First-principles data

compound; space group; system; theory; result
C2H9NO6P2; P-1; p-type carriers; r2SCAN + SOC; "highest power factor normalised by the relaxation time at 300 K 8.2 ×10¹⁰ W/(m K² s); highest power factor normalised by the relaxation time at 600 K 12 ×10¹⁰ W/(m K² s); highest power factor normalised by the relaxation time at 900 K 13 ×10¹⁰ W/(m K² s)"
NaCrSeS; R3m; -; DFT (r2SCAN); "u_rms,∥c(Na, 298 K) 0.117 Å; rms vibrational amplitude of sodium in a direction perpendicular to c at 298 K 0.126 Å; u_rms,∥c(Cr, 298 K) 0.085 Å; rms vibrational amplitude of chromium in a direction perpendicular to c at 298 K 0.073 Å; u_rms,∥c(Se, 298 K) 0.086 Å; rms vibrational amplitude of selenium in a direction perpendicular to c at 298 K 0.081 Å"